| crystal | symmetry | system | method | remark | calculated widest gap near the Fermi level [eV] | calculated gap between filled and empty levels [eV] |
|---|---|---|---|---|---|---|
| tetragonal SrZnSbF | P4/nmm, No. 129 | neutral Sr vacancy (V$_\text{Sr}$), 32-atom supercell | HSE06 hybrid DFT | doubtful: the run may have ended in a false, metastable or unconverged electronic or spin state | 0.338 | 0.000 |